formula  system  method  remark  result
Sb substituted at the Ti position in non-crystalline TiN  mean over sites  r2SCAN meta-GGA  a learned potential made the glass  q_Bader(Sb) 0.45 e; Sb Bader volume 21.0 Å³; magnetic moment per Sb atom 0 μB; minimum interatomic distance to Sb 2.15 Å
Si(100)-(2×1), with one H on each dimer atom  Ni atom (in C5H5Ni; bonded to 5 C, and to 3 Si of the surface) of the adsorbed product of the step Si-H* + NiCp2 → Si-Ni(C5H5)* + CpH, coverage 0.85 per nm²  PBEsol ΔSCF on r2SCAN+rVV10 geometries  not checked against measurements; the product may have lower forms; less sure for a transition metal in a compound  Ni 2p3/2 CLS relative to Ni coordinated to 4 C in an isolated Ni(CO)4 molecule -3.74 eV
4H-SiC (space group P6₃mc) in which O replaces 2.78% of the Si atoms (1.3×10²¹ cm⁻³)  periodic array of neutral dopants, site beside 4 C (hexagonal), at the undoped r2SCAN lattice, site symmetry m, no spin-orbit coupling  HSE06 on r2SCAN geometries  not checked against measurements; another form is close in energy, and other methods may prefer it  calculated second-lowest minority-spin impurity band in the forbidden gap, mean energy relative to the valence band edge 3.06 eV; calculated minimum of the second-lowest minority-spin dopant-induced band in the gap relative to the valence band maximum 2.78 eV; calculated E_max of the second-lowest minority-spin gap-state band above the VB edge 3.40 eV; filling fraction of the second-lowest in-gap impurity band in the minority-spin channel 0.0 %; percentage of the second-lowest minority-spin in-gap impurity band on O 8 %; fraction of the second-lowest minority-spin in-gap impurity band localized on the neighbors of O 38 %
a-InZnO (In:Zn = 1:3)  O atom (bonded to 4 Zn; 3.26 Å from the defect) (the higher in shift of 2 such) at an O vacancy with one H 3.5 Å away (charge -1; as H on metal; the missing O was bonded to 1 In and 3 Zn; the metals nearest to the vacant site are Zn at 1.5 Å, Zn at 2.0 Å, Zn at 2.1 Å, In at 2.1 Å and In at 3.5 Å)  r2SCAN meta-GGA  not checked against measurements; a learned potential made the glass; it may ionize in a larger cell; metals trap two of the electrons, and in HSE06 such forms are almost never as stable as charge +1; without the cell's charged background, about 0.2 eV higher per unit of positive charge; with the core hole its sign may differ  initial-state O 1s core-level binding energy shift relative to the O average in the defect-free film 0.43 eV; initial-state O 1s core-level binding energy shift relative to the same atom in the defect-free structure -0.06 eV
initially clean Al(111) with 7.3 Cl atoms added per nm²  recoil ejection of AlCl2 from the surface, kick along the outward normal to the group AlCl2 as a whole, which has 2 Al-Cl bonds to the surface and whose Al lies 2.07 Å below the highest atom, 0.83 nm² cell at 0 K  r2SCAN meta-GGA  -  average Al-Cl bond length to the surface before the kick 2.19 Å; ⟨d(Al-Cl)⟩ within the group before the kick 2.11 Å; net Bader charge on the group before the kick 0.76 e; pre-recoil Bader charge Q_B of the Al that receives the kick 2.38 e; mean partial charge from Bader analysis on the chlorine attached to it before momentum transfer -0.84 e
ZrO2(-111) (monoclinic, hydroxylated, 2.3 terminal OH + 2.3 bridging OH + 2.3 H2O per nm²)  C atom (in C2H5Zn; bonded to 3 H and C) of the adsorbed product of the step O-H* + ZnEt2 → O-ZnEt* + C2H6, coverage 0.75 per nm²  r2SCAN ΔSCF on r2SCAN+rVV10 geometries  not checked against measurements; the product may have lower forms  C 1s core-level shift (CLS) relative to C bonded to 3 H and C in gas-phase ZnEt2 -0.95 eV; initial-state part of the C 1s shift (relative to C bonded to 3 H and C in gaseous ZnEt2) 0.34 eV; final-state (screening) component of the C 1s core-level shift relative to C bonded to 3 H and one C neighbour in gaseous diethylzinc -1.29 eV
amorphous 1:1:2 indium-gallium-zinc oxide  Ga atom (bonded to 4 O; 2.13 Å from the defect) at an O vacancy (charge 0; the missing O was bonded to 2 Ga and 1 Zn; nearest metals Zn at 1.5 Å, Ga at 1.8 Å, Ga at 2.1 Å, Zn at 3.1 Å and Zn at 3.3 Å)  r2SCAN meta-GGA  such values missed their lab check; a learned potential made the glass; includes a lasting rearrangement of the glass  ⁷¹Ga quadrupolar coupling constant C_Q 17.6 MHz; asymmetry parameter of the nuclear quadrupole interaction 0.43
Ag at the (10-13)[1-210] symmetric tilt grain boundary in hcp Ru  1.5 solute atoms per nm²  r2SCAN meta-GGA  this method missed its lab check  segregation energy at the most stable site, relative to the most stable site in bulk Ru (negative = bound) -0.74 eV